Task: estimate the LAK + Boltzmann transport with a constant mean free path result for intermetallic ScCu4Sn [F-43m, #216] (r2SCAN structure) (remark: the same calculation in r2SCAN missed its lab check; the lattice has imaginary phonons at 295 K in one or more functionals).
Answer: apparent carrier density from the size of the mean Hall coefficient at 295 K 2.47 ×10²² cm⁻³ and Hall mobility at 295 K per nm of mean free path 1.93 cm²/(V s)

Task: estimate the HSE06 + Boltzmann transport with a constant mean free path result for tin monophosphide [I4mm, #107] (r2SCAN structure) (remark: the same calculation in r2SCAN missed its lab check; so anisotropic that a polycrystal's value can lie far from the mean).
Answer: apparent carrier density from the size of the mean Hall coefficient at 295 K 2.15 ×10²² cm⁻³ and Hall mobility at 295 K per nm of mean free path 2.30 cm²/(V s)